Simulation summary

At the DFT (r2SCAN) level, a neutral vacancy on the zirconium sublattice (v_Zr) in ordered Hf0.5Zr0.5V2 (F-43m, #216) (cell size N_atoms = 24) shows a mean density of states in a window of roughly ±0.4 eV centred on E_F of 1.413 states/eV per atom.